Cu2Ga2Se3S (space group C2) by r²SCAN => G 34 GPa, Young's modulus 88 GPa
CdAl4As4S (space group R3m) by r²SCAN => E$_f$ -0.68 eV per atom
HgCr2O4 (space group Fd-3m) by r2SCAN+U => mass density 7.44 g cm⁻³, energy relative to the most stable decomposition products 9 meV atom⁻¹ [measured: density = 7540 kg/m³, or 7.54 g/cm³ (cubic F)]
ludwigite (Mg$_2$FeO$_2$(BO$_3$)) by r2SCAN+U => G 89 GPa, Young's modulus 228 GPa